[ωB97M-V/SMD//B3LYP-D4 with 12 explicit outer waters and a learned potential's vibrations] the aqueous conversion of [Cu(NO3)3(H2O)3]⁻ (octahedral, doublet, ligand bound by 3 O) to [Cu(NO3)3(H2O)2]⁻ (square pyramidal, doublet, ligand bound by 3 O), balanced by liquid water; ligand, in any protonation state: nitrate (remark: not checked against measurements; unsure by about 10 kJ/mol): change in standard Gibbs free energy at 25 °C = 20.0 kJ mol⁻¹
[r²SCAN+rVV10] hexafluoroacetylacetone (enol) adsorbed on fluorinated bixbyite In2O3(111), with 3.4 bridging F per nm², intact molecule, surface coverage 0.56 nm^-2 (remark: at best metastable, as a reacted form is lower in r2SCAN+rVV10; a bond of the surface opens): shortest adsorbate–surface C–In distance = 2.33 angstrom, shortest adsorbate–surface O–In distance = 2.23 angstrom, shortest adsorbate–surface C–O distance = 1.40 angstrom, largest change in C–C bond distance upon adsorption = 0.150 angstrom, largest change in C–O bond distance upon adsorption = 0.112 angstrom, largest change in C–F bond distance upon adsorption = 0.021 angstrom
[rev-vdW-DF2] bare Au(111), ordered monolayer of the sulfonic acid C10H5F17O3S (R-SO3H → RSO3* + ½ H2, R = 1H,1H,2H,2H-perfluorodecyl), 3.43 molecules per nm², 1 per cell (remark: without the herringbone reconstruction): number of tail bonds in the gauche conformation = 0 per cell, average number of bonds between adsorbate and surface, Nb = 2 per molecule, bond length ⟨r(O_mol–Au_surf)⟩ = 2.30 angstrom
[transition-state theory with Eckart tunneling on ωB97M-V//ωB97X-D3(BJ)] gas-phase addition Mo((CH3)3CN)2Cl2 + SiH2Cl2 → Mo(SiH2ClNC(CH3)3)((CH3)3CN)Cl3 (remark: not checked against measurements; part of the path wasn't followed, so the barrier may be higher; may be far slower at low pressure): common logarithm of the limiting high-pressure reaction probability per collision at 100 °C = -16.3, common logarithm of the limiting high-pressure reaction probability per collision at 200 °C = -14.4, common logarithm of the limiting high-pressure reaction probability per collision at 300 °C = -13.1, common logarithm of the limiting high-pressure reaction probability per collision at 400 °C = -12.2
[transition-state theory on ωB97M-V//r²SCAN+rVV10] germanium (100)-(2×1) surface, dimer dangling bonds each saturated by one H, reaction Ge-H* + MgCp2 → Ge-Mg(C5H5)* + CpH (ligand exchange on a hydrogen-ended surface), 1.28 nm² simulation cell (remark: not checked against measurements): log10 of the rate constant in s⁻¹ from the adsorbed state at 100 °C = -5.9, log10 of the rate constant in s⁻¹ from the adsorbed state at 200 °C = -1.9, log10 of the rate constant in s⁻¹ from the adsorbed state at 300 °C = 0.7, log10 of the rate constant in s⁻¹ from the adsorbed state at 400 °C = 2.6
[HSE] ferroelectric orthorhombic zirconia, point defect Re_Zr, chemical potentials referenced to the elemental phases (remark: an unsure finite-size correction; a hybrid suits this metal reservoir poorly; not checked against measurements): defect formation energy of the -5 charge state for EF at the valence band edge = 31.01 eV
[rev-vdW-DF2] AlH(hfac) on Cu(111), hfac: hexafluoroacetylacetonate: q_Bader(ads) = 0.40 e, work function change upon adsorption at one adsorbate per 1.41 nm² = -0.19 eV, highest harmonic wavenumber of the adsorbate = 3162 1/cm
[LAK ΔSCF on r²SCAN geometries] amorphous ternary oxide containing gallium and zinc in a mole ratio of 1 to 2, O atom (neighbours Ga at 1.83 Å (which has 4 O), Ga at 1.99 Å (5 O), Zn at 2.05 Å (4 O), Zn at 2.43 Å (5 O)), pristine, quenched model 6 (remark: not checked against measurements; a learned potential made the glass): O 1s core-level binding energy shift relative to the O average in the defect-free film = -0.17 eV